DFT results

When the (100) surface of Au3Al(NO2)4(NO3)16 (space group P-1) is calculated with r2SCAN+rVV10, the surface energy γ is 0.22 J/m².
We ran DFT (r2SCAN) on the orthorhombic SrCu4Ag(010) surface (space group Cmmm, orthorhombic) and found that its surface energy γ is 0.94 J/m².
When the (001) surface of Sr2B2O5 (space group P21/c) is calculated with DFT (r2SCAN), the surface energy γ is 0.51 J/m².
We ran DFT (PBEsol) on the hexagonal HoMgNi(21-30) surface (space group P-62m, hexagonal) (spin-unpolarized) and found that its surface energy γ is 1.24 J/m².